Simulation summary

| Formula | Method | Heat of formation [eV atom⁻¹] |
|---|---|---|
| yttrium gallium garnet (Y₃Ga₅O₁₂) | r²SCAN | -2.82 |